formula & symmetry & case & theory & result \\
\hline
MgS$_2$O$_7$ & No. 2 & - & r2SCAN+rVV10 & magnetization M 0.0 μB/atom \\
Rb2SrV4O12 & P4/nbm & - & r2SCAN+U & theoretical density 3.23 g/cm^3; formation energy with respect to competing phases 3 meV per atom \\
Ga$_2$PbO$_5$ & No. 63 & - & r2SCAN & magnetization M 0.0 μB/atom \\
Ru$_2$HfSc & No. 225 & - & r2SCAN+rVV10 & bulk elastic modulus 189 GPa \\
FeNi$_4$S$_4$ & No. 99 & - & r2SCAN & magnetization M 0.0 μB/atom \\
BaTi2O5 & C2 & - & r2SCAN & separation between the STH level and the top of the valence band 1.77 eV; hole self-trapping energy 0.70 eV \\
KSr2Si3O8(OH) & P-1 & - & r2SCAN & mean atomic volume 14 Å3/atom \\
GaCu$_2$Te$_3$ & No. 9 & - & r2SCAN+rVV10 & theoretical density 6.15 g/cm^3; formation energy with respect to competing phases -5 meV per atom; E$_{coh}$ per atom 3.36 eV per atom; total DOS at the Fermi energy 0.40 per eV per atom \\
MgLa$_8$SrSi$_6$O$_{26}$ & No. 143 & - & r2SCAN & bulk elastic modulus 121 GPa \\
Hf$_4$In$_2$N$_3$ & No. 164 & (0001)-oriented surface & r2SCAN & E$_{surf}$ 0.7 J/m^2 \\
GdSiCl & No. 164 & - & HSE06 & computed VBM–CBM gap 0.0 eV \\
ScNbNi2Sn2 & R3m & (11-20) surface, slab: large & RPBE & DFT-RPBE CO adsorption energy -1.98 eV \\